We ran r²SCAN on HfTaAl6 (space group P4/mmm) and found that its bulk modulus K is 128 GPa.
When Cu₂Sr₃O₄F₂ (space group I4/mmm, tetragonal) is calculated with r²SCAN, the bulk modulus K is 107 GPa.